Simulation summary

Compound; Symmetry; System; Method; Remark; Result
Cs2PtCl6 (111)/hexagonal MoTe2 (0001) interface; -; -; r²SCAN+rVV10; -; "work of separation (WoS) 0.272 J/m²; shortest interatomic distance across the interface 3.87 Å; interface dipole -0.216 eV"
Ti3Zr on amorphous ZrO2; -; -; DFT (r2SCAN); a learned potential made the glass; "Φ_m,vac (separated metal slab) 3.55 eV; ideal work of separation with unrelaxed surfaces 4.80 J/m²"
Al (100)/Ag2BaSnSe4 (010) interface; -; -; r²SCAN+rVV10 with HSE06 band edges; this method failed a lab check: a barrier's change between two metals on one substrate; "barrier height Φ_Bn 0.824 eV; barrier height Φ_Bp 0.0484 eV"
YbSi2 (11-20)/Ta2AlC (0001) interface; -; -; r²SCAN+rVV10; -; "work of separation (WoS) 3.58 J/m²; shortest interatomic distance across the interface 2.51 Å; interfacial contact potential -1.16 eV"
ScFe2Si2; Pbcm; (011) surface; DFT (r2SCAN); -; work function 4.18 eV
Al (100)/CdGeAs2 (110) interface; -; -; r²SCAN+rVV10; -; "shortest interatomic distance across the interface 2.43 Å; interface dipole -0.198 eV"
LaNi2 (111)/Ti (0001) interface; -; -; r²SCAN+rVV10; -; "work of separation (WoS) 3.04 J/m²; shortest interatomic distance across the interface 2.63 Å; interfacial contact potential -1.28 eV"
Fm-3m Ag(111) on R-3m RbSmSe2(10-14), fit 2; -; -; r²SCAN+rVV10 with HSE06 band edges; "this method failed a lab check: a barrier's change between two metals on one substrate; 4f levels left out"; "barrier height Φ_Bn 0.608 eV; barrier height Φ_Bp 1.90 eV"
Ta2C (01-11)/YScO3 (001) interface; -; -; r²SCAN+rVV10; this method failed a lab check: work of separation; work of separation (WoS) 2.11 J/m²
YAlO3 (100)/CuGaS2 (110) heterojunction; -; -; r²SCAN+rVV10 with HSE06 band edges; -; "ΔE_v (YAlO3 relative to CuGaS2) -3.01 eV; ΔE_c (YAlO3 relative to CuGaS2) 2.16 eV"
Zr (0001)/Tm2O2S (0001) interface; -; -; r²SCAN+rVV10; this method failed a lab check: work of separation; work of separation (WoS) 1.44 J/m²
Al2Sc4O; I4/mmm; -; DFT (r2SCAN); -; total magnetic moment per atom 0.00 μB/atom